reaction Al(N(CH3)2)(dmap)* → Al(N(CH3)2)* + dmap* on Al-terminated θ-CuAl2(001), dmap: 1-dimethylamino-2-propoxide by rev-vdW-DF2 => transition-state Al–O bond length for the bond being broken 2.92 Å, absolute value of the transition-state imaginary frequency, frozen slab 87 cm^-1, Bader charge on the adsorbate in the transition state (net) -1.30 e, ΔE_ZPE‡ for the forward reaction -0.06 eV